formula	symmetry	case	functional	result
TaNb₂W₂Mo	No. 65	(010) face, 11.4 Å film	r²SCAN	specific surface energy 2.8 J/m2
Ag4CdGe2S7	Cc	Cl substituting for S (site 6 of 7), 1 in 14	DD-r2SCANH	calculated widest DOS gap near the Fermi level EF 1.300 eV; calculated HOMO-LUMO gap 1.300 eV; net spin magnetisation per cell 1 μB; maximum site-projected spin moment 0.258 μB